At the optB88-vdW//r²SCAN+rVV10 level, H2O adsorbed on a full inhibitor layer of 1,2,4-triazole (bound by triazole + OH* → C2H2N3* + H2O; 4.2 per nm²) on amorphous HfO2 with 6.7 OH/nm² (1.19 nm² of surface per supercell) (remark: r2SCAN+rVV10 missed its lab check on layers' densities and losses; one patch of a glass that a learned potential made) shows a molecular adsorption energy (negative if bound) of -0.92 eV.

According to optB88-vdW//r²SCAN+rVV10, WF6 adsorbed on a full inhibitor layer of aniline (bound by aniline → C6H6N* + ½ H2; 2.7 per nm²) on clean W(110) (1.48 nm² of surface per supercell) (remark: not checked against measurements; the adsorbed precursor is ionized, so this holds only at about one per cell) has a molecular adsorption energy (negative if bound) of -1.21 eV.

According to r²SCAN+rVV10, tricarbonyl(trimethylenemethane)ruthenium adsorbed on a full inhibitor layer of diethyl disulfide (bound by Et2S2 → 2 C2H5S*; 2.8 per nm²) on clean (100) surface of TiN (1.78 nm² of surface per supercell) (remark: not checked against measurements; its electronic state is in doubt) has a molecular adsorption energy (negative if bound) of -0.49 eV.

At the ωB97M-V//r²SCAN+rVV10 level, bis(1-dimethylamino-2-propoxo)nickel adsorbed on methylated amorphous SiO2 (a model of SiOCH), with 2.8 Si-CH3 and 1.4 OH per nm² (1.45 nm² cell) (remark: not checked against measurements; one patch of a glass that a learned potential made; the slab may have a lower form) shows a molecular adsorption energy (negative if bound) of -1.37 eV.